First-principles data

[HSE06] orthorhombic Ag2GeTe2Se (Cmc21, No. 36), (110) surface plane, outermost layer GeTeSe, subsurface Ag, from the bulk band edges: ionisation energy = 5.46 eV
[HSE06] Al2WO6 (P-31m), (11-20) surface, ending in 3 O over Al2W, from the bulk band edges: ionisation energy = 8.78 eV
[r2SCAN] tetragonal ordered Na0.25Li0.75NH2 (I-4, No. 82), (001) surface plane, outermost layer a half layer of Na, subsurface 2 H, from the bulk band edges: ionisation energy = 4.23 eV
[HSE06] tetragonal MgBeTe2 (I-42d, No. 122), (102) surface plane, outermost layer Te, subsurface Mg2Be2Te2, from the bulk band edges: ionisation energy = 5.97 eV
[r2SCAN+rVV10] monoclinic Cs(NH3)OH (P21/c, No. 14), (011) surface plane, outermost layer H (out of NH2O), subsurface NHO (out of NH2O) and CsH, from the bulk band edges: ionisation energy = 4.73 eV
[HSE06] monoclinic Sr3WO6 (C2/m, No. 12), (111) surface plane, outermost layer O, subsurface O and O, from the bulk band edges: ionisation energy = 6.41 eV
[HSE06] kukharenkoite-(La) (Ba2La(CO3)3F), (013) surface plane, outermost layer F, subsurface 4 O, from the bulk band edges: ionisation energy = 7.17 eV
[HSE06] BaAu2SiTe4 (I222), (010) surface, ending in 2 Te over BaAu2Si, from the bulk band edges: ionisation energy = 4.90 eV
[r2SCAN] HfGeO4 (I41/a), (110) surface, ending in O over O and HfGe, from the bulk band edges: ionisation energy = 7.91 eV
[r2SCAN+rVV10] orthorhombic CsTmZnTe3 (Cmcm, No. 63), (010) surface plane, outermost layer a half layer of Cs, subsurface a half layer of Cs and 2 Te, from the bulk band edges (remark: 4f levels left out): ionisation energy = 2.58 eV
[HSE06] orthorhombic GaSbO4 (Cmmm, No. 65), (010) surface plane, outermost layer O, subsurface GaSbO2, from the bulk band edges: ionisation energy = 9.07 eV
[HSE06] monoclinic MnSiO3 (C2/c, No. 15), (010) surface plane, outermost layer MnO2, subsurface Mn, from the bulk band edges: ionisation energy = 6.55 eV